Simulation summary

Y2Pd5Si2 [P4/mmm], (001) surface, ending in 2 Pd over Si by r2SCAN -> work function φ 4.20 eV
Sc-Ag compound Sc3Ag4 [I4/mmm], (101) surface plane, top layer Sc, then Ag and Sc by r2SCAN -> work function φ 3.31 eV
cobalt iridium oxide (Co2IrO6) [P42/mnm], (110) surface plane, top layer O (out of 3 O), then 2 O (out of 3 O) and Co4Ir2O6 by r2SCAN+U -> work function φ 6.61 eV
niobium vanadium oxide (Nb3VO8) [Cm], (100) surface plane, top layer half a plane of O, then O and Nb by r2SCAN -> work function φ 5.42 eV